First-principles data

Formula  System  Method  Remark  Energy relative to the polar phase [meV per 8-atom cell]
an NbOI2-type monolayer of NbOFCl (Cl and F on alternate bridges, with the metals paired across Cl)  in a form that is antipolar, with alternate rows of cells reversed, on the polar form's lattice  r2SCAN+rVV10  not checked against measurements  -10.30
NbOClI monolayer adopting the NbOI$_2$ structure, bridging Cl and I alternating, metals dimerized across Cl  in a form with no polar shift, on its own relaxed lattice  r2SCAN  not checked against measurements  17.89
an NbOI2-type monolayer of NbOF2  in a form with the cell's two metals shifted opposite ways, on the polar form's lattice  r2SCAN+rVV10  not checked against measurements  -4.61
an NbOI2-type monolayer of NbOI2  at -2% strain along the halogen-bridged axis with the other axis held, in a form with no polar shift, on the polar form's lattice  r2SCAN  not checked against measurements  47.44